First-principles data

Task: estimate the PBEsol result for HfSi [No. 225].
Answer: energy of formation -0.60 eV per atom
Experiment gives HfSi (Pnma) a formation enthalpy of -0.737 eV/atom (298 K).

Q: What does LDA give for Ge₂As₂Te₅ [No. 164] (-1.5% uniaxial strain along [11-20])?
A: The volume is 26.3 Å³ per atom.

Task: estimate the optB88-vdW result for HfNbSi₂C₄ [No. 156] (-2.25% biaxial strain in the (0001) plane).
Answer: density of states within about 0.2 eV of the Fermi level 0.387 states/eV per atom, energy relative to the unstrained cell 14.36 meV/atom and mean in-plane stress, positive in tension -8.245 GPa

Task: estimate the HSE06+D3(BJ) result for W₃MoS₄O₄ [No. 6] (-3% uniaxial strain along [100]).
Answer: calculated smallest direct gap 1.965 eV

Task: estimate the SevenNet-0 (machine-learned potential) result for WPt₅ [No. 189] (+3% uniaxial strain along [1-100], other dimensions held).
Answer: lowest optical phonon at the zone centre (negative if imaginary) 53.06 cm⁻¹

Q: What does HSE06 give for Nb5Ga [P2/m]?
A: The volume is 17.3 Å³ per atom.

Q: What does PBEsol give for YScGaN₃ [No. 156] (remark: without LO-TO splitting)?
A: The top optical phonon is 613 cm⁻¹.

Task: estimate the PBEsol+DMFT result for hexagonal NbB₂ (+2.4% shear strain between [11-20] and [0001]).
Answer: largest lasting moment of a d shell in the paramagnet 0.000 μB, largest instantaneous moment of a d shell 1.679 μB and mass enhancement of the quasiparticles 1.062

Task: estimate the PBEsol result for Sc₄Sb₃Se [No. 221].
Answer: resistivity at 300 K 26.7 μΩ cm

Q: What does HSE06 give for SrAsH [P21/m] (-1.6% biaxial strain in the (010) plane)?
A: The lattice constant a is 4.305 Å, the lattice constant b is 4.838 Å, the lattice constant c is 6.370 Å, the density is 4.130 g/cm³, the mean distance to the nearest neighbour is 1.938 Å and the shortest distance from Sr to its first shell of neighbours is 2.725 Å.

Task: estimate the HSE06 result for GdCuMnGe₂ [No. 119] (-3.6% biaxial strain in the (100) plane).
Answer: lowest optical phonon at the zone centre (negative if imaginary) 87.26 cm⁻¹

Task: estimate the HSE06 result for B₄P₃Sb [No. 156] (+1% uniaxial strain along [1-100]).
Answer: calculated smallest direct gap 1.796 eV